CmCl3 [P63/m], (0001) surface, 6.2 Å film by optPBE-vdW → conduction band minimum below the vacuum level 4.51 eV
Mo₈Cr [I4/mmm, tetragonal] by SevenNet-l3i5 (machine-learned potential) → atomic volume 15.5 Å³/atom
MgAgCuIn [F-43m] by TM → D(E) averaged from about 0.2 eV below to about 0.2 eV above EF 0.207 states/eV per atom, mean Fermi speed 13.50 10⁵ m/s
GeS₂ [I4̄2d, tetragonal], C atom occupying a Ge lattice site, 1 in 10 by SOGGA (remark: doubtful: it includes the strain energy of another functional's geometry) → substitution energy 2.68 eV
AlIn3Ge4O14 [R-3m] by MACE-MPA-0 (machine-learned potential) → Debye temperature ΘD from the average sound velocity 467.6 K
BaPt₂Ga₂ [I4/mmm, tetragonal], K atom occupying a Ba lattice site, 1 in 5 by SG4 (remark: doubtful: it includes the strain energy of another functional's geometry) → substitution energy 1.87 eV
YScRhNi [F4̄3m, cubic] by rev-vdW-DF2 → D(E) averaged from about 0.4 eV below to about 0.4 eV above EF 0.629 states/eV per atom
TiGeO₄, (100)-oriented film, about 9 Å thick (on the ordered crystal's own axes), with Sn for the outermost Ti by HSE → conduction band minimum below the vacuum level 4.29 eV
MnFe₂Al₃ [P4/mmm, tetragonal], (101) surface, 10.8 Å film by rev-vdW-DF2 → magnetic moment 0.55 μB per atom
CaNi₄Ga₈ [C2/m, monoclinic], Pt atom occupying a Ni lattice site, 1 in 8 by MACE-MPA-0 (machine-learned potential) → substitution energy -0.52 eV
TiWSi [Pnma, orthorhombic], (100) surface, 10.0 Å film by PET-OMAD-S (machine-learned potential) → γ_surf 3.19 J m-2
BaCaS₂ [P6₃/mmc, hexagonal], (112̄0) surface, 10.4 Å film by r²SCAN → γ_surf 0.73 J m-2
Ni₄ZnO₅, (001)-oriented film, about 7 Å thick ({110} on the underlying cubic axes), with Mn for the outermost Ni by PBEsol+U → maximum spin magnetic moment on a single atom 4.551 μ_B
Ba₄As [R3̄m, rhombohedral], Rb atom occupying a Ba lattice site (12-fold site), 1 in 28 by r²SCAN+SOC (remark: doubtful: it includes the strain energy of another functional's geometry) → substitution energy 0.02 eV
Sc₂TaNbO₈ [C2, monoclinic], N atom occupying an O lattice site (site 4 of 4), 1 in 32 by HSE → theoretical maximum bandgap in the neighbourhood of the Fermi energy 2.716 eV, theoretical energy of the lowest unoccupied state relative to the highest occupied state 2.716 eV, total magnetic moment per cell 1 μ_B, maximum spin magnetic moment on a single atom 0.652 μ_B
CrB-type NiB, (001) surface, 10.4 Å film by GGA-PBEsol → work function φ 5.33 eV
VPd2Au2 [I4/mmm] by r²SCAN → D(E) averaged from about 0.4 eV below to about 0.4 eV above EF 0.754 states/eV per atom
In4P3As [P3m1], Si substituting for As (site 1 of 2), 1 in 6 by PBEsol+D3(BJ) (remark: doubtful: it includes the strain energy of another functional's geometry) → substitution energy 1.45 eV
CoCrO4 [Cmcm], (110) surface, 8.9 Å film by r²SCAN → ionisation energy 5.28 eV
Sr2Mg6Zn3 [P-62m] by TM → D(E) averaged from about 0.4 eV below to about 0.4 eV above EF 0.597 states/eV per atom
MgHgTe₂ [I4̄2d, tetragonal], Cl atom occupying a Te lattice site, 1 in 20 by MACE-MPA-0 (machine-learned potential) → substitution energy -1.10 eV
ScV₂ [I4/mmm, tetragonal], (100) surface, 7.9 Å film by r²SCAN → γ_surf 2.12 J m-2
Mg₂TaN₃ [C2/c, monoclinic], (110) surface, 5.0 Å film by GGA-PBEsol → ionisation energy 4.50 eV
thortveitite-type Ca₂As₂O₇, (110) surface, 11.1 Å film by r²SCAN (remark: doubtful: the cells may differ in a second way, such as a distortion that only some of them made, so their differences needn't come from the stated change) → conduction band minimum below the vacuum level 2.34 eV